Computed values

compound	symmetry	case	theory	result
CaNa2OF2	P4/mmm, #123	-	GW (G0W0@PBE)	calculated band gap 4.51 eV
RuTiO3	R3c, #161	-	DFT-r2SCAN	mean electron effective mass 1.44 electron masses
ordered Rb0.5K0.5Cu	Fm-3m, #225	at 2 gigapascals	DFT-PBEsol	calculated band gap 0.00 eV
Ga2AlSb3	P3m1	+1% biaxial strain in the (10-10) plane	DFT-PBEsol	volume 29.1 Å³ per atom